Within DFT-PBEsol, a V$_{\mathrm{Ag}}^{0}$ center (8-fold site) in SrAg$_{4}$ (space group I4/mmm, #139) (25-atom host supercell) is found to have a density of states within about 0.4 eV of the Fermi energy of 0.358 states/eV per atom. Sc$_{6}$CN$_{2}$ (space group C2/m, #12) was studied in DFT-PBEsol, where its θ$_{D}$ from the mean sound velocity equals 539.4 K. Within r²SCAN+D3(BJ), a Ge$_{\mathrm{Sn}}$ center in Ba$_{3}$HfSn$_{2}$O$_{9}$ (space group P$\bar{3}$m1, #164) (1 out of 6) is found to have a calculated widest gap in the density of states around E$_{F}$ of 3.179 eV and a calculated ε(lowest unoccupied) − ε(highest occupied) of 3.179 eV. Within DFT-PBEsol, IrCo$_{6}$Ni$_{5}$ (space group Immm, #71) is found to have a V/N of 10.8 A^3/atom. A V$_{\mathrm{Se}}^{0}$ center (next to 1 In and 2 Sb) in a sheet of InSbSe$_{3}$ (20-site supercell, all Δμ = 0 relative to the elemental phases) was studied in DFT-HSE06 (remark: doubtful: it includes the strain energy of another functional's geometry), where its E$_{f}$ equals 1.77 eV. Within DFT-HSE06, MnGeCl$_{4}$ (space group C2/m, #12) is found to have a hole effective mass (harmonic mean over directions) of 1.548 mₑ and a largest local spin magnetic moment μ$_{spin}$ of 4.613 μ_B. A Co$_{\mathrm{Pd}}$ center in PdTeI (space group P4$_{2}$/mmc, #131) (1 out of 8) was studied in DFT-PBEsol, where its density of states within about 0.4 eV of the Fermi energy equals 0.346 states/eV per atom. Ru substituting for Co (site 1 of 4) in Sc3Co8Sn (space group P3m1) (1 in 24) was studied in MACE-MPA-0 (machine-learned potential), where its substitution energy E$_{sub}$ equals -0.01 eV. The (100) surface of MgYAl4 (space group Immm) (8.9 Å film) was studied in DFT-r2SCAN, where its γ$_{surf}$ equals 1.16 J m⁻². Within DFT-r2SCAN, Y substituting for V in tetragonal zircon BiVO4 (space group I41/amd) (1 in 6) is found to have a substitution energy E$_{sub}$ of 3.25 eV. Within DFT-r2SCAN, a (11$\bar{2}$0)-oriented surface of Hf$_{2}$Ni$_{3}$CuAl$_{2}$ (space group P3m1, #156) (4.1 Å thick film) is found to have a mean nearest-neighbor separation of 2.443 Å, a slab thickness d between the centres of the outermost atoms of 2.280 Å and a minimum interatomic distance of 2.391 Å. Within revPBE0, HfPt$_{2}$S$_{6}$ (space group R$\bar{3}$, #148) is found to have a calculated widest gap in the density of states around E$_{F}$ of 2.907 eV and a calculated ε(lowest unoccupied) − ε(highest occupied) of 2.907 eV. Within rev-vdW-DF2, a C$_{\mathrm{N}}$ center in Y$_{2}$InN (space group R$\bar{3}$m, #166) (1 out of 7) is found to have a density of states within about 0.4 eV of the Fermi energy of 0.567 states/eV per atom. Ba$_{3}$As$_{2}$Bi (space group P$\bar{6}$2m, #189) was studied in DFT-r2SCAN, where its ΔH$_{f}$ equals -1.20 eV/atom. A (110)-oriented surface of Ba$_{2}$IrO$_{6}$ (space group Fm$\bar{3}$m, #225) (8.6 Å thick film) was studied in DFT-HSE06, where its calculated band gap equals 0.00 eV. Within DFT-r2SCAN, a (11$\bar{2}$0)-oriented surface of NaFeO$_{6}$I (space group P312, #149) (7.5 Å thick film) is found to have an electron affinity (EA) of 6.64 eV.